Simulation summary

| compound | case | functional | remark | lower limit of log10 of the uptake rate on oxidised Ru over that on SiOCH (150 °C) | lower limit of log10 of the uptake rate on oxidised Ru over that on SiOCH (350 °C) | upper limit of log10 of the uptake rate on oxidised Ru over that on SiOCH (150 °C) | upper limit of log10 of the uptake rate on oxidised Ru over that on SiOCH (350 °C) |
|---|---|---|---|---|---|---|---|
| disordered RuO2 layer on Ru(0001), with 3.8 OH per nm² (a model of ruthenium's native oxide) versus methylated amorphous SiO2 (a model of SiOCH), with 2.8 Si-CH3 and 1.4 OH per nm² | initial uptake of bis(ethylcyclopentadienyl)ruthenium with no inhibitor, precursor at 10 Pa | transition-state theory on optB88-vdW//r²SCAN+rVV10 (no better than guessing on published processes) | r2SCAN+rVV10 missed its lab check on sticking probabilities; first steps on ideal surfaces, not a film's selectivity; one patch of a glass that a learned potential made; the limits are for a further step that takes 1 s or no time; the slab may have a lower form; this approach missed its lab check on selectivity; uptake on SiOCH may be too high; uptake on oxidised Ru is rough | 14.4 | 8.6 | 18.1 | 11.9 |